Simulation summary

Within r2SCAN meta-GGA, Li5InCl8 (Cmmm) is found to have a shear modulus of 15 GPa and an elastic modulus of 36 GPa. CuGe2P3 (Cc) was studied in r2SCAN meta-GGA, where its ρ equals 4.37 g/cm3, its formation energy with respect to competing phases equals -37 meV per atom and its atomization energy per atom equals 3.78 eV atom⁻¹. In experiments on CuGe2P3 (phase not stated), the density is 4.318 g/cm³.